Within PBEsol on HSE06 geometries, the complex formed by a missing B atom and an interstitial H atom (V_B–H_i) in cubic BN (charge 0, spin 1, about C3v symmetry, nucleus: B with 4 N at 1.56 Å, 2.89 Å from the atom with the most spin, mean of 3 alike) is found to have an isotropic hyperfine parameter a for ¹¹B of -1.08 MHz, an A_dip(¹¹B) (A∥ = A_iso + 2A_dip) of 0.33 MHz, a nuclear quadrupole coupling constant of ¹¹B of -0.02 MHz and a Voronoi atomic spin population ρ of -0.001 electrons.
Within PBEsol on HSE06 geometries, the complex formed by a B-on-Al substitution and a Mg-on-Al substitution (BAl–MgAl) in AlN (charge +1, spin 1, about Cs symmetry, nucleus: B with 3 N at 1.48 to 1.53 Å, part of the defect, 2.76 Å from the atom with the most spin) is found to have an isotropic hyperfine parameter a for ¹¹B of 0.64 MHz, an A_dip(¹¹B) (A∥ = A_iso + 2A_dip) of 0.26 MHz, a nuclear quadrupole coupling constant of ¹¹B of 3.35 MHz and a Voronoi atomic spin population ρ of 0.003 electrons.
B on C's site next to N on C's site in C (space group Fd-3m) (charge -1, spin 1/2, about Cs symmetry, nucleus: B with 1 N at 1.52 Å and 3 C at 1.57 to 1.59 Å, part of the defect, 2.73 Å from the atom with the most spin) was studied in r²SCAN on HSE06 geometries (remark: in a test radical the isotropic part was over 25% off the all-electron value), where its isotropic hyperfine parameter a for ¹¹B equals -3.11 MHz and its A_dip(¹¹B) (A∥ = A_iso + 2A_dip) equals 1.35 MHz.